Simulation summary

compound & case & functional & remark & result \\
\hline
β-Si3N4(0001) with 6.0 NH2 and 6.0 NH per nm² & etch step (*N)2(*NH)SiCl + HCl(g) + H2O(g) → (*N)(*NH)SiCl2 + *NH + H2O(g) (HCl breaking the Si-N back bond (to *N), with H2O as the proton's relay), 1.50 nm² cell & RPBE//r²SCAN+rVV10 & not checked against measurements; a better way to the gas may need less & energy required to desorb the volatile reaction product 0.21 eV \\
Si(111) with one H on each top Si atom & etch step (*Si)SiI3 + I(g) → *Si• + SiI4(g) (I• breaking the last Si-Si back bond; once the site has reacted with 2 HI), surface area of 1.15 nm² per cell & r²SCAN+rVV10 & not checked against measurements; other bonds change too; the path was followed in a higher electronic state & energy of the desorbed gaseous product relative to its adsorbed state 0.43 eV \\
(101)-oriented alpha-cristobalite SiO2 with a silanol number of 4.9 OH/nm2 (all single silanols) & reaction O-H* + InMe2(dmp) → O-InMe(dmp)* + CH4 (first ligand exchange; dmp = 3-dimethylaminopropyl), in-plane supercell area of 1.63 nm² & RPBE//r²SCAN+rVV10 & not checked against measurements; includes a rearrangement after desorption & energy change on desorption of the product molecule (adsorbed → gas) -0.62 eV \\
pristine GaP(110) surface & etch step *Ga + *PH2 + HCl(g) → *Ga-Cl + PH3(g) (HCl turning PH2 into PH3; once the site has reacted with 2 HCl), surface area of 1.25 nm² per cell & RPBE//r²SCAN+rVV10 & not checked against measurements; a better way to the gas may need less & energy of the desorbed gaseous product relative to its adsorbed state 0.03 eV \\
Co(0001) with 1.2 F per nm² on its terrace & etch step *Co + *F → CoF(g) (the Co is an adatom, and takes F from the terrace), 0.84 nm² cell & rev-vdW-DF2//r²SCAN+rVV10 & not checked against measurements; its electronic state is in doubt; the open-shell product is less sure & ΔE_des of the volatile product from its most stable adsorbed configuration located 3.88 eV \\
clean wurtzite ZnO(10-10) surface & etch step *OH + *OH → *O + H2O(g) (H2O forming from OH and a neighbouring OH; once the site has reacted with 2 HBr), simulation cell of 1.34 nm² & r²SCAN+rVV10 & not checked against measurements; includes a rearrangement after desorption & energy required to desorb the volatile reaction product 1.01 eV \\
hydroxylated (010) surface of β-Ga2O3 with terminal and bridging OH densities of 5.8 and 5.8 nm⁻², respectively & reaction O-SnMe(NMe2)2* + H2O → O-SnMe(NMe2)(OH)* + HNMe2 (co-reactant's ligand exchange; following O-H* + SnMe(NMe2)3 → O-SnMe(NMe2)2* + HNMe2; the grafted Sn is bonded to one O and one OH of the surface), A = 1.37 nm² per surface cell & ωB97M-V//r²SCAN+rVV10 & not checked against measurements; includes a rearrangement after desorption & energy needed to release the adsorbed product into the gas phase -0.24 eV \\
otherwise clean (10-10)-oriented GaN surface & reaction NH3(g) + C2H5* → NH2* + C2H6(g) (exchange with a surface group; the molecule's H atom bonds to the surface group's C atom, and the rest of the molecule stays on the surface) at a surface Ga atom, neighbouring N capped by H, 1.32 nm² simulation cell & ωB97M-V//r²SCAN+rVV10 & not checked against measurements; includes a rearrangement after desorption & energy needed to release the adsorbed product into the gas phase -0.12 eV \\
otherwise clean (10-10)-oriented AlN surface & reaction NH2* + H* → NH* + H2(g) (elimination from an adsorbed fragment; the group's H leaves with the other site's H) at two bonded surface atoms (Al-NH2 and N-H), A = 1.23 nm² per surface cell & HSE06-D3(BJ)//r²SCAN+rVV10 & not checked against measurements; other bonds change too; the path's product lies well above the lowest; the surface rearranged as it relaxed & energy needed to release the adsorbed product into the gas phase 0.16 eV \\